formula, symmetry, theory, result
Nb3SeI3Br4, "P3m1, #156", rev-vdW-DF2, net magnetization 0.00 μ_B/atom
BaCu3Si2, Cmcm, r²SCAN, shear modulus 36 GPa; elastic modulus 96 GPa